Calculated properties

With PBEsol ΔSCF on r2SCAN+rVV10 geometries, we obtain for a C atom (bonded to 3 H and C; C-C 1.49 Å) of intact adsorbed acetylacetone (enol) on hydrogen-free diamond(100) (2×1) symmetric-dimer surface (0.99 nm⁻² coverage) (remark: at best metastable, as a reacted form is lower) a C 1s binding energy (referenced to the vacuum level of the adsorbate-free surface, calibrated to one measured line) of 290.35 eV and a C 1s chemical shift referenced to the substrate's own C 1s line of -0.71 eV. With RPBE on r2SCAN geometries, we obtain for Mo migration by the vacancy mechanism in RhAl (Pm-3m) (on Rh's site, paired with a vacancy of Rh, rich limits set by the pure elements or spontaneous vacancies, ignoring other compounds) (remark: the same calculation in r2SCAN missed its lab check; diffusion in real samples may be far faster) a Rh-rich activation energy for diffusion via equilibrium vacancies of 4.86 eV and an Al-rich activation energy for diffusion via equilibrium vacancies of 3.27 eV. With r2SCAN, we obtain for interstitial Pt in B-Nb2O5 (C2/c) (remark: the spin is unsure; a lower state may be missing) a N_unpaired (q = +6) of 2, a N_unpaired (q = +5) of 1, a N_unpaired (q = +4) of 0.0, a N_unpaired (q = +2) of 0.0, a m_loc(Pt), q = +6, PAW-sphere projection of 0.53 μ_B and a m_loc(Pt), q = +5, PAW-sphere projection of 0.32 μ_B. Calculations on grain-boundary Zr in fcc Cu (Σ9 asymmetric tilt, planes (111)/(-1-15), axis [1-10]) (solute coverage of one atom per 1.00 nm²) with PBEsol (remark: only its sign in r2SCAN was checked against measurements) yield a Δ(2γ_int) per solute atom in the Rice-Wang model, solute in the as-cleaved position (negative = embrittling) of 0.53 eV. With HSE06, we obtain for an Y–C defect pair (Y(Zr)–C(O)) in monoclinic ZrO2 (P21/c) (lowest-energy configuration for each charge state) (remark: not checked against measurements) a hydrostatic strain-induced shift in formation energy for charge state q = +3 at ΔV/V = -1.5%, with EF at the valence band maximum of 260 meV, a hydrostatic strain-induced shift in formation energy for charge state q = +3 at ΔV/V = +1.5%, with EF at the valence band maximum of -274 meV, a formation enthalpy change of the defect in charge state +3 with -2% equibiaxial strain in the (001) plane, Fermi energy at the valence-band edge of -36 meV, a formation enthalpy change of the defect in charge state +3 with +2% equibiaxial strain in the (001) plane, Fermi energy at the valence-band edge of -263 meV, a ΔEf (q = +3, EF = E_VBM) at -1% strain under uniaxial stress along [100] of 70 meV and a ΔEf (q = +3, EF = E_VBM) at +1% strain under uniaxial stress along [100] of -73 meV. Calculations on a Zn atom (bonded to 5 O at 1.95 to 2.46 Å) in non-crystalline In-Zn oxide of metal composition In:Zn = 1:2 (undefected host, quenched structure no. 3) with r2SCAN (remark: such values missed their lab check; a learned potential made the glass) yield a ⁶⁷Zn quadrupole coupling constant (C_Q) of 29.1 MHz and an asymmetry parameter η of the electric field gradient tensor of 0.07. Calculations on Fe on Au's site in AuAl2 (Fm-3m) with PBEsol on r2SCAN geometries (remark: not checked against measurements) yield a dissolution energy of Fe with elemental bulk Fe and Au as reference states of 1.33 eV. With PBEsol on HSE06 geometries, we obtain for a Ta–Lu defect pair (Ta(Hf)–Lu(Hf)) in m-HfO2 (charge +1, spin 1/2, about C1 symmetry, nucleus: O with 3 Hf at 2.06 to 2.16 Å, 2.65 Å from the atom with the most spin) an isotropic hyperfine parameter a for ¹⁷O of -6.99 MHz, an anisotropic part b of the ¹⁷O hyperfine interaction (A∥ = a_iso + 2b) of -14.0 MHz and a net unpaired spin inside the atomic Voronoi polyhedron of 0.090 electrons.